Computed values

CsCaVS4 in P2_1/m, #11 | r²SCAN+rVV10 | slope of E_g versus pressure -60.8 meV/GPa | computed ∂E_g/∂(ln V) 1.31 eV | computed derivative of the smallest direct gap with respect to ln V 0.55 eV | bulk modulus (K) 21.5 GPa
Mg2MnTi3S8 in R-3m | r2SCAN meta-GGA | quadrupole asymmetry parameter for titanium 0.78 | Ti quadrupolar coupling magnitude 10.6 MHz | frequency of the uppermost Ti NQR line 2.13 MHz
Ca2Rh3IrSb4 in P-4m2, #115 | r2SCAN meta-GGA | Fermi-level DOS projected onto Ca 3d orbitals (per eV per Ca atom) 0.31 | Fermi-level DOS projected onto Rh 4d orbitals (per eV per Rh atom) 0.63 | Fermi-level DOS projected onto Ir 5d orbitals (per eV per Ir atom) 0.83 | Fermi-level DOS projected onto Sb 5s orbitals (per eV per Sb atom) 0.065 | Fermi-level DOS projected onto Sb 5p orbitals (per eV per Sb atom) 0.35
La3RhSn3Ge2 in P-62m, #189 | r2SCAN meta-GGA | ⟨ε_2^inter⟩ (800–2500 nm) 34
Ti2SiP3 in P-4m2 | r2SCAN meta-GGA | volumetric mass density 4.19 g/cm3
CaCr4(PO4)4 in P1, #1 | r²SCAN+U | MFA critical temperature T_c 73 K | asymptotic Curie temperature -51 K | total magnon bandwidth W_mag 13 meV
Ca2AlSbO6 in P2_1/c, #14 | r²SCAN shifted to the HSE06 gap | direct optical absorption onset E_onset at 1 μm⁻¹ 5.55 eV | computed blueshift of the absorption onset from the bandgap 0.40 eV | direct optical absorption onset E_onset at 10 μm⁻¹ 5.87 eV | α_dir(589 nm) 0.00 per μm | ideal PCE at 0.5 μm absorber thickness (direct transitions only) 0.0 %
Ti4Ir3Cu in Fmmm, #69 | r2SCAN meta-GGA | elastic stiffness C11 287 GPa | elastic stiffness C12 189 GPa | elastic stiffness C13 166 GPa | elastic stiffness C22 271 GPa | elastic stiffness C23 206 GPa | elastic stiffness C33 266 GPa
Ag4Mg2F9 in C2/c, #15 | r2SCAN meta-GGA | electronic density of states at the Fermi level N(E_F) 0.43 per eV per atom
CaIrGe2Si in I4mm, #107 | r2SCAN meta-GGA | avg. Bader vol. (Ca) 13.6 Å3 | avg. Bader vol. (Ir) 25.9 Å3 | avg. Bader vol. (Ge) 18.4 Å3 | avg. Bader vol. (Si) 17.5 Å3
Se in C2/m | r²SCAN+rVV10 | shear modulus μ 15.0 GPa | Young's modulus 38.1 GPa | ν 0.27 | volumetric mass density 5.15 g/cm3 | bulk modulus (K) 16.1 GPa | Ranganathan–Ostoja-Starzewski anisotropy index 13; vs lab value: Se (P3121): shear modulus = 9 GPa; Se (amorphous): Young's modulus = 9.62 GPa, Poisson's ratio = 0.327 (derived from measured elastic constants); Se (gray (metallic), hexagonal, P3121): density = 4.81 g/cm³ (293 K); Se (hexagonal, P3121): bulk modulus = 9.1 GPa (298 K)
YCo3B2 in P6/mmm, #191 | r2SCAN meta-GGA | interband contribution to ε_2 at 0.5 eV 51 | interband contribution to ε_2 at 0.75 eV 37 | interband contribution to ε_2 at 1 eV 31 | interband contribution to ε_2 at 1.25 eV 31 | interband contribution to ε_2 at 1.5 eV 29 | interband contribution to ε_2 at 2 eV 20